Ir3Cu (R-3m) | DFT-r2SCAN | resistivity ρ at 300 K: 6.7 μΩ·cm
D03 Fe3Ga | DFT-PBEsol | resistivity ρ at 300 K: 12.0 μΩ·cm
La6Mg23C (Fm-3m, #225) | DFT-r2SCAN | resistivity ρ at 300 K: 170.0 μΩ·cm
LiNi2Sn (Fm-3m) | PBEsol+SOC | resistivity ρ at 300 K: 8.9 μΩ·cm
Ca3Ni6PdB2 (R-3m) | DFT-r2SCAN | resistivity ρ at 300 K: 19.0 μΩ·cm
Zr6CuTe2 (P-62m, #189) | DFT-r2SCAN | resistivity ρ at 300 K: 59.0 μΩ·cm
TbAgSn (P63mc) | DFT-r2SCAN | resistivity ρ at 300 K: 32.0 μΩ·cm
VWMo2 (Fm-3m) | DFT-r2SCAN | resistivity ρ at 300 K: 4.3 μΩ·cm